{"compound": "w-aluminum nitride", "system": "Ce atom occupying an Al lattice site (CeAl), charge +1", "method": "DFT-r2SCAN", "on-site force constant of Ce (softest direction) [eV/Å²]": 20.1, "on-site force constant of Ce (intermediate direction) [eV/Å²]": 21.7, "on-site force constant of Ce (stiffest direction) [eV/Å²]": 21.7}